Computed values

Formula	Space group	System	Method	Remark	Result	observed
DyNb$_2$Al$_4$	I4/mmm	-	MACE-MPA-0 (machine-learned potential)	-	Hill shear modulus 63.11 GPa; modulus of elasticity (Hill average) 158.7 GPa; elastic stiffness coefficient c$_{11}$ 165.6 GPa; elastic stiffness coefficient c$_{12}$ 75.50 GPa; elastic stiffness coefficient c$_{13}$ 68.79 GPa; elastic stiffness coefficient c$_{33}$ 231.3 GPa	-
Cs$_2$SF$_2$Br$_4$	I4/mmm	-	HSE06	-	calculated smallest valence-to-conduction band gap at the same k-point 2.646 eV; direction-averaged hole mass m$_h$ (harmonic mean) 1.482 m_e	-
Tl2YBiS4	P-1	-	PET-OMAD-S (machine-learned potential)	-	Hill shear modulus 18.31 GPa; modulus of elasticity (Hill average) 49.15 GPa; highest Γ-point phonon frequency of the simulation cell 264.2 cm-1; energy per atom referenced to the P2/m-ordered phase with 46% unlike pairs 146.3 meV atom⁻¹; Poisson's ratio (Hill) 0.342; polycrystalline P-wave velocity 3.311 km s⁻¹	-
SrCaSn2O6	P4/mmm	-	GW (G0W0 from r²SCAN)	-	calculated band-gap energy 3.7 eV	-
AlGeTaO6	P42nm	+1% uniaxial strain along [001]	r2SCAN	-	direction-averaged hole mass m$_h$ (harmonic mean) 1.599 m_e; E$_{strained}$ − E$_{unstrained}$ 1.258 meV atom⁻¹; uniaxial stress σ (positive in tension) 4.254 GPa	-
tetradymite-type Bi$_2$SeTe$_2$	-	-	r²SCAN+rVV10	-	Hill shear modulus 18.97 GPa; modulus of elasticity (Hill average) 47.22 GPa; elastic stiffness coefficient c$_{11}$ 76.29 GPa; elastic stiffness coefficient c$_{12}$ 19.88 GPa; elastic stiffness coefficient c$_{13}$ 18.47 GPa	-
Ga2SSeTe	Pm	-	N12-SX	-	calculated band-gap energy 1.1 eV	-
gamma′-trinickel aluminide	Pm$\bar{3}$m	-1.6% uniaxial strain along [111]	PBEsol+DMFT	-	calculated band-gap energy 0.0 eV	unstrained Ni3Al (Cu3Au type, Pm-3m): band gap = 0 eV (a metal, no gap)
YScSb	I4/mmm	-	PBEsol	-	incompressibility 75 GPa	-
K$_2$PdZn$_2$Cl$_8$	C2/m	-	r2SCAN	doubtful: it relaxed to a cell whose proportions differ from the given one's by over 8%	CBM effective mass 2.78 m_e	-
Y$_3$PtLi$_2$	P$\bar{3}$m1	on the lattice of Y3PtZn2	r2SCAN	doubtful	mean NN distance 3.002 Å	-
Be$_2$Zn$_3$Se$_3$Te$_2$	R3m	at 1 GPa	HSE06	-	calculated band-gap energy 1.9 eV	-